DFT results

Q: What does PBEsol, with HSE06's band energies give for beryllium telluride (BeTe) (P6₃mc)?
A: The relative contribution of acoustic modes to the resistivity of holes, to the nearest 5% is 20 %, the momentum scattering time of holes is 160 fs, the mobility of holes in the c direction for tetragonal, trigonal or hexagonal symmetry is 360 cm² V⁻¹ s⁻¹, the hole mobility along the highest-mobility axis (full matrix elements) is 750 cm² V⁻¹ s⁻¹, the magnitude of the Seebeck coefficient at a hole concentration of 10¹⁸ cm⁻³ in that model is 340 μV K⁻¹ and the m*_DOS,h (HSE06 bands) is 0.42 mₑ.